Simulation summary

| formula | space group | case | method | density of states N(E) averaged over approximately EF ± 0.4 eV [states/eV per atom] |
|---|---|---|---|---|
| ScHf₃Al₈ | P3m1 | neutral Hf vacancy (next to 12 Al, 1 Hf and 3 Sc), 36-atom host supercell | r²SCAN | 0.365 |